## GaAlNP [P3m1], at 1.5 GPa
vdW-DF-cx results
volume: 15.3 Å³ per atom

## K2Li2SeTe [P4mm]
r2SCAN results
volume: 27.2 Å³ per atom

## Ga7AlN5As3 [P3m1], -1.5% biaxial strain in the (0001) plane
PBEsol results
volume: 14.7 Å³ per atom

## La2Pd2ZnHgGa4 [C222]
HISS+SOC results
volume: 20.3 Å³ per atom

## TiNbNi2Zn2 [P-3m1], at 20 GPa
LDA results
volume: 11.6 Å³ per atom

## TaTi3C4 [Cmmm]
PET-OMat-S (machine-learned potential) results
volume: 10.5 Å³ per atom

## ordered Mg0.5Cd0.5Se [Pc]
r2SCAN results
volume: 26.4 Å³ per atom

## Cd2BeSSe2 [P3m1]
r2SCAN results
volume: 23.6 Å³ per atom

## WMoS4 [Cm]
HSE06+D3(BJ) results
volume: 16.7 Å³ per atom

## Co6ZnGaPb4 [P6/mmm]
r2SCAN results
remark: doubtful: the cell isn't fully relaxed
volume: 17.8 Å³ per atom

## BaInAl [I4/mmm]
HSE06 results
volume: 31.8 Å³ per atom

## TaPt [Cmcm], -1.5% biaxial strain in the (010) plane
r2SCAN results
volume: 16.3 Å³ per atom